Computed values

Compound	Case	Method	Remark	Arrhenius activation energy of desorption of the gaseous product (250 °C) [eV]	Log10 of the prefactor of desorption of the gaseous product in s⁻¹ (250 °C)	Log10 of the rate constant of desorption of the gaseous product in s⁻¹ (250 °C)
amorphous SiO₂ film surface with an areal OH density of 4.1/nm²	reaction [CHO2]* + Mo(CO)6 → [CHO2]Mo(CO)5* + CO at a full inhibitor layer of HCOOH (bound by HCOOH + OH* → CHO2* + H2O; 4.1 per nm²), 1.45 nm² supercell, gas pressure 10 Pa	transition-state theory on r2SCAN+rVV10	not checked against measurements; one patch of a glass that a learned potential made; the slab has a lower form; with estimated vibrations	0.11	13.5	12.4